First-principles data

Compound & Symmetry & Functional & Result \\
\hline
Sr2Rh intermetallic & Fm-3m, No. 225 & r2SCAN meta-GGA & partial DOS of Sr 4d states at E_F per eV and Sr atom 0.95; partial DOS of Rh 4d states at E_F per eV and Rh atom 0.51 \\
Sc4ZrCu intermetallic & P4/mmm, No. 123 & r2SCAN meta-GGA & partial DOS of Sc 3d states at E_F per eV and Sc atom 1.22; partial DOS of Zr 4d states at E_F per eV and Zr atom 1.10; partial DOS of Cu 3d states at E_F per eV and Cu atom 0.14 \\
copper tungsten oxide (Cu2WO4) & P-1, No. 2 & r2SCAN meta-GGA & stiffness coefficient c11 190 GPa; stiffness coefficient c12 56.8 GPa; stiffness coefficient c13 65.8 GPa; stiffness coefficient c22 70.0 GPa; stiffness coefficient c23 40.4 GPa; stiffness coefficient c33 106 GPa \\
lithium cerium magnesium selenide (Li2CeMgSe4) & P2/m, No. 10 & r²SCAN shifted to the HSE06 gap & index of refraction at 589 nm along a principal axis tilted 34° from a 3.05; real part of the refractive index for E ∥ b at 589 nm 3.11; refractive index at 15° from [001] at a wavelength of 589 nm 3.51 \\
copper manganese gallium selenide (CuMnGaSe3) & Cm, No. 8 & r2SCAN meta-GGA & Ga 4p electron count per atom (filled states) 1.7; Se 4p electron count per atom (filled states) 4.8; band center ε_4p − E_VBM of occupied Se states -3.67 eV \\
rubidium mercury plutonium chloride (Rb2HgPuCl6) & P-1, No. 2 & r²SCAN+rVV10 & effective density of states in the valence band at room temperature 5.2e+19 per cm³; splitting between the top valence band and the next same-spin band 0.67 eV; energy distance to the opposite-spin VBM 0.13 eV \\
YAg2Zn4 intermetallic & I4/mmm, No. 139 & r2SCAN meta-GGA & mean Bader effective charge Q_B of Y 1.64 e; mean Bader effective charge Q_B of Ag -0.38 e; mean Bader effective charge Q_B of Zn -0.22 e \\
TiW4 intermetallic & C2/m, No. 12 & r2SCAN meta-GGA & partial DOS of Ti 3d states at E_F per eV and Ti atom 0.85; partial DOS of W 5d states at E_F per eV and W atom 0.35 \\